Computed values

monoclinic Mo3O12Sr4Ti in P2/m was studied in r2SCAN+U, where its V/N equals 12.6 Å³/atom.
Within r2SCAN meta-GGA, monoclinic MnS8V4 in C2/m is found to have a V/N of 17.8 Å³/atom.
Within r2SCAN meta-GGA, orthorhombic GaPZr2 in Cmcm is found to have a V/N of 19.0 Å³/atom.
Within r2SCAN+rVV10, rhombohedral Ac4Ir2S in R-3m is found to have a V/N of 32.6 Å³/atom.
Within r2SCAN meta-GGA, orthorhombic Au2Sc3Zn9 in Immm is found to have a V/N of 16.6 Å³/atom.
Within r2SCAN meta-GGA, Ni2Pd3Pt2 in C2/m is found to have a V/N of 14.1 Å³/atom.
trigonal Cl6Cr2K in P-31m was studied in r2SCAN+U+rVV10, where its V/N equals 25.9 Å³/atom.
LiTiP2O7 in P21 was studied in r2SCAN+U, where its V/N equals 12.2 Å³/atom.
Within r2SCAN meta-GGA, W3RhB3 in Cmcm is found to have a V/N of 10.9 Å³/atom.
Within r2SCAN+rVV10, monoclinic BaCl6Rb2Sr in P21/c is found to have a V/N of 34.4 Å³/atom.
Within r2SCAN+U, monoclinic Co3O16P4V in Pm is found to have a V/N of 11.2 Å³/atom.
tetragonal Al3BaMg in I-4m2 was studied in r2SCAN meta-GGA, where its V/N equals 25.2 Å³/atom.